B2 MnAu (Pm-3m): theory against experiment

Lattice constant a. Measurements give 3.255 Å (β, CsCl type). Calculations give 3.198 Å with PBE.